{"compound": "MgAl2O4 spinel", "system": "Al-site Pd, Δμi = 0 for all elements, relative to the elemental phases", "method": "HSE", "remark": "a hybrid suits this metal reservoir poorly; not checked against measurements", "ΔEf(q = -3) with the Fermi energy at the VBM [eV]": 23.39}
{"compound": "Dy2O3", "space_group": "Ia-3, No. 206", "system": "Dy-site W, substitutional 8a site bonded to 6 O, mean bond length at the site 2.28 Å, chemical-potential limit that minimises the formation energy, μ_W − μ_W(elemental) = 0 eV, μ_Dy − μ_Dy(elemental) = -4.06 eV", "method": "r²SCAN with HSE06 band edges", "remark": "the guest's 4f shell is frozen; not checked against measurements", "ΔEf(q = +1) with the Fermi energy at the VBM [eV]": -1.58, "ΔEf(q = 0) with the Fermi energy at the VBM [eV]": 2.44, "formation energy with the Fermi level at midgap [eV]": 0.32}
{"compound": "BiSbTe3", "space_group": "P2/m", "system": "Re on Bi's site, an ordered alloy, in the growth that favours it most, with chemical potentials relative to the elements of -0.07 eV for Re and -0.34 eV for Bi", "method": "r²SCAN+rVV10 with HSE06 band edges", "remark": "an unsure finite-size correction; not checked against measurements", "ΔEf(q = +1) with the Fermi energy at the VBM [eV]": 1.54, "ΔEf(q = 0) with the Fermi energy at the VBM [eV]": 1.98, "ΔEf(q = -1) with the Fermi energy at the VBM [eV]": 2.56, "ΔEf(q = -2) with the Fermi energy at the VBM [eV]": 3.27, "formation energy with the Fermi level at midgap [eV]": 1.84}
{"compound": "cubic Sc2O3", "system": "Sc-site Sr, substitutional 8a site bonded to 6 O, mean bond length at the site 2.12 Å, chemical-potential limit that minimises the formation energy, μ_Sr − μ_Sr(elemental) = -5.11 eV, μ_Sc − μ_Sc(elemental) = -8.01 eV", "method": "r²SCAN with HSE06 band edges", "remark": "a lower state may be missing; not checked against measurements", "ΔEf(q = -1) with the Fermi energy at the VBM [eV]": 3.60, "formation energy with the Fermi level at midgap [eV]": 0.76}
{"compound": "inverse spinel Zn2SnO4", "space_group": "P4_122, No. 91", "system": "Sn-site Be, dopant-favourable growth limit, (Δμ_Be, Δμ_Sn) = (-4.85, -3.41) eV with respect to the elements", "method": "r²SCAN with HSE06 band edges", "remark": "not checked against measurements", "ΔEf(q = +2) with the Fermi energy at the VBM [eV]": 1.83, "ΔEf(q = +1) with the Fermi energy at the VBM [eV]": 2.55, "ΔEf(q = -1) with the Fermi energy at the VBM [eV]": 5.55, "ΔEf(q = -2) with the Fermi energy at the VBM [eV]": 7.28}
{"compound": "InAl3As4", "space_group": "P-43m", "system": "Er on Al's site, an ordered alloy, in the growth that favours it most, with chemical potentials relative to the elements of -3.52 eV for Er and -1.25 eV for Al", "method": "r²SCAN with HSE06 band edges", "remark": "the guest's 4f shell is frozen; not checked against measurements", "ΔEf(q = +1) with the Fermi energy at the VBM [eV]": 2.61, "ΔEf(q = 0) with the Fermi energy at the VBM [eV]": 1.77, "formation energy with the Fermi level at midgap [eV]": 1.77}
{"compound": "ordered Hf0.5Zr0.5O2", "space_group": "P2_1, No. 4", "system": "Hf-site Ba, ordered phase of the alloy, optimal growth conditions for incorporation, chemical potentials of -5.74 eV (Ba) and -9.21 eV (Hf) relative to their elemental references", "method": "r²SCAN with HSE06 band edges", "remark": "not converged with the cell's size; not checked against measurements", "ΔEf(q = 0) with the Fermi energy at the VBM [eV]": 5.18, "ΔEf(q = -2) with the Fermi energy at the VBM [eV]": 8.22, "formation energy with the Fermi level at midgap [eV]": 2.52}
{"compound": "monoclinic As2Se3", "space_group": "P21/c", "system": "Co on As's site, on the 4e site with 3 Se neighbours at a mean 2.42 Å, with chemical potentials relative to the elements of 0 eV for Co and 0 eV for As", "method": "r²SCAN+rVV10 with HSE06 band edges", "remark": "not checked against measurements", "ΔEf(q = +1) with the Fermi energy at the VBM [eV]": 0.70, "ΔEf(q = 0) with the Fermi energy at the VBM [eV]": 0.93, "ΔEf(q = -1) with the Fermi energy at the VBM [eV]": 1.63, "ΔEf(q = -2) with the Fermi energy at the VBM [eV]": 3.72, "ΔEf(q = -3) with the Fermi energy at the VBM [eV]": 5.80, "formation energy with the Fermi level at midgap [eV]": 0.63}